First-principles data

Crystal; System; Method; Bader charge of N (ground state) [e]; Bader charge of N (with the core hole, counting its charge) [e]
AlN(101̄0) with coadsorbed NH₂ and H, one on each first-layer Al and N atom, respectively; "surface N atom (bonded to 2 H and Al, and to Ga of the adsorbate; donating 2 H bonds to N; 0.1 Å above the adsorbate-free surface's top heavy atom) beside intact adsorbed GaMe3, surface coverage 1.08 nm⁻²"; r²SCAN on r²SCAN+rVV10 geometries; -1.58; -1.42